Computed values

With HSE06 hybrid DFT, we obtain for a Si dangling bond (backed by three C) with added Cl near the interface of SiO2 on the polar faces of 4H-SiC (model 3) (0.7 Å into the 4H-SiC from interface 1, the Si face, (0001), of 4H-SiC against SiO2) (remark: one site in one model; shallow levels aren't counted; a lower structure may be missing; its depth differs with its charge) a charge state stable throughout the bandgap of 4H-SiC of 0.00 e.